At the r2SCAN+rVV10 level, atomic S adsorbed on α-cristobalite SiO2(101) with 4.9 single silanols per nm² (areal density of adsorbates: 0.61 nm⁻²) (remark: this method missed its lab check; at best metastable, as a reacted form is lower in r2SCAN+rVV10; a bond of the surface opens) shows an E_ads (negative for stable adsorption) of -0.81 eV.

At the HSE06-D3//r2SCAN+rVV10 level, W(NtBu)2(NMe2)2 adsorbed on bare monoclinic HfO2(-111) (intact molecule, surface coverage 0.57 nm^-2) (remark: not checked against measurements) shows an E_ads (negative for stable adsorption) of -3.15 eV.

At the vdW-DF2 level, W(NtBu)2(NMe2)2 adsorbed on Mo(110), with half a layer of O in threefold hollows (2×1) (intact molecule, surface coverage 0.55 nm^-2) (remark: not checked against measurements) shows an E_ads (negative for stable adsorption) of -1.31 eV.

According to RPBE-D3//r2SCAN+rVV10, SiH2(NHtBu)2 adsorbed on β-Si3N4(0001) with 6.0 NH2 and 6.0 NH per nm² (coverage 0.67 per nm², intact) (remark: not checked against measurements) has an E_ads (negative for stable adsorption) of -0.77 eV.

According to RPA@PBEsol//r2SCAN+rVV10, H2S on GaN(0001), top Ga atoms three-quarters OH-terminated and one-quarter H2O-terminated (intact molecule, surface coverage 0.95 nm^-2) (remark: not checked against measurements; the slab has an unscreened polarization field; the surface is metastable, as it has a lower form) has an E_ads (negative for stable adsorption) of -0.20 eV.

According to RPBE-D3//r2SCAN+rVV10, ZrCl4 on an initially clean TiO2(101) surface, anatase polymorph (intact molecule, surface coverage 0.86 nm^-2) (remark: not checked against measurements) has an E_ads (negative for stable adsorption) of -1.64 eV.

At the RPBE//rev-vdW-DF2 level, MeCpH adsorbed on Rh(111) (MeCpH: 1-methylcyclopentadiene) (remark: the same calculation in rev-vdW-DF2 missed its lab check) shows an adsorption energy (negative values indicate binding) of -0.65 eV and an E_form using CH4 gas and H2 gas as references of 6.48 eV.

At the r2SCAN+rVV10 level, SiH3 on clean CoSi2(111) with a Si-Co-Si trilayer termination (intact molecule, surface coverage 0.91 nm^-2) (remark: not checked against measurements) shows an E_ads (negative for stable adsorption) of -2.80 eV.

At the HSE06-D3//r2SCAN+rVV10 level, Si(100)-(2×1) with one Cl on each dimer atom and adsorbed HfF4 (intact molecule, surface coverage 0.85 nm^-2) (remark: not checked against measurements; at best metastable, as a reacted form is lower in r2SCAN+rVV10) shows an E_ads (negative for stable adsorption) of -0.51 eV.

According to ωB97M-V//r2SCAN+rVV10, SiCl4 on the unhydroxylated clean wz-ZnO(10-10) surface (intact molecule, surface coverage 0.75 nm^-2) (remark: not checked against measurements; at best metastable, as a reacted form is lower in r2SCAN+rVV10) has an E_ads (negative for stable adsorption) of -0.70 eV.

According to RPBE-D3//r2SCAN+rVV10, SiMe3(NMe2) adsorbed on hydroxylated β-Ga2O3(010), with 5.8 terminal OH and 5.8 bridging OH per nm² (coverage 0.73 per nm², intact) (remark: not checked against measurements) has an E_ads (negative for stable adsorption) of -0.92 eV.

According to RPBE-D3//r2SCAN+rVV10, Ti(OiPr)4 adsorbed on 4H-SiC(0001), with one H on each top Si atom (intact molecule, surface coverage 0.64 nm^-2) (remark: not checked against measurements) has an E_ads (negative for stable adsorption) of -0.78 eV.

At the RPBE//rev-vdW-DF2 level, O2 adsorbed on Ru(0001) precovered with 1.9 chd per nm² (1.59 nm² cell, chd: 1,3-cyclohexadiene) (remark: the same calculation in rev-vdW-DF2 missed its lab check on clean surfaces; an adsorbed state may be short-lived; only a state on top of the layer, and a chemisorbed one may have been missed) shows an adsorption energy (negative values indicate binding) of -0.02 eV.

According to rev-vdW-DF2//r2SCAN+rVV10, MeSH adsorbed on a free monolayer of MoS2 (intact molecule, surface coverage 0.72 nm^-2) (remark: not checked against measurements) has an E_ads (negative for stable adsorption) of -0.28 eV.

At the RPBE-D3//r2SCAN+rVV10 level, benzotriazole adsorbed on Si0.5Ge0.5(100)-(2×1), with one H on each dimer atom (intact molecule, surface coverage 0.82 nm^-2) (remark: not checked against measurements; one random arrangement of the alloy) shows an E_ads (negative for stable adsorption) of -0.42 eV.

At the RPBE-D3//r2SCAN+rVV10 level, C2H4 adsorbed on the amorphous Al2O3 surface carrying 7.2 OH per square nanometre (intact molecule, surface coverage 0.90 nm^-2) (remark: not checked against measurements; one small patch, and a learned potential made the glass; the surface is metastable, as it has a lower form) shows an E_ads (negative for stable adsorption) of -0.44 eV.